With r2SCAN+rVV10, we obtain for the etch step (*Si)Si(OH)3 + H2O(g) + H2O(g) → *SiH + H2O(g) + Si(OH)4(g) (H2O breaking the last Si-Si back bond, with a second H2O as the proton's relay; once the site has reacted with 2 H2O) on Si0.5Ge0.5(100)-(2×1), with one H on each dimer atom (at the Si that starts bonded to O at 1.63, O at 1.64, O at 1.65 and Si at 2.36 Å, whose 2.36 Å bond breaks, 1.22 nm² cell) (remark: not checked against measurements; may include the relief of strain in an etched pit; one random arrangement of the alloy) a reaction energy (from the separated reactants to the separated products) of -1.14 eV, a reaction energy (from the separated reactants to the adsorbed products, before desorption) of -1.94 eV and a desorption energy of both gaseous products of 0.80 eV.

With r2SCAN, we obtain for an In atom (bonded to 5 O; 3.41 Å from the defect) at interstitial H (charge -1; as a hydroxyl; nearest metals Ga at 2.4 Å, Ga at 2.4 Å, In at 2.6 Å, In at 2.7 Å and In at 2.9 Å) in amorphous InGaZnO4 (cooled at 3 K/ps) (remark: not checked against measurements; a learned potential made the glass; metals trap two of the electrons, and in HSE06 such forms are almost never as stable as charge +1; without the cell's charged background, about 0.2 eV higher per unit of positive charge; with the core hole its sign may differ) an initial-state In 1s binding-energy shift (relative to its element's mean in the defect-free film) of 0.48 eV and an initial-state In 1s binding-energy shift (relative to the same atom without the defect) of 0.01 eV.

Calculations on the gas-phase reaction Sn(OiPr)2 → Sn(OH)(OiPr) + propene with PBE0-D3(BJ) yield a magnitude of the transition state's imaginary frequency of 1872 cm-1, a C-H distance in the transition state (breaking bond) of 1.375 Å, a O-C distance in the transition state (breaking bond) of 1.945 Å and a O-H distance in the transition state (forming bond) of 1.263 Å.

Calculations on the reaction Al* + 3 F* + 2 Hacnac(g) → Al vacancy + AlF(acnac)2(g) + 2 HF(g) (acnac = 4-iminopent-2-en-2-olate) at a top Al atom (originally bonded to 3 O and 3 F) on fluorinated alpha-Al2O3(0001), 15.3 F/nm² (1.37 nm² surface cell) with ωB97M-V//r2SCAN+rVV10 (remark: r2SCAN+rVV10 missed its lab check on which materials etch) yield an overall reaction energy per atom removed of 3.77 eV.